Simulation summary

Task: estimate the vdW-DF3-opt1 result for Ag₂TiCl₆ (R-3).
Answer: theoretical band gap 1.4 eV

Task: estimate the optB86b-vdW result for ordered InTe₀.₅S₀.₅ (P1).
Answer: theoretical band gap 0.7 eV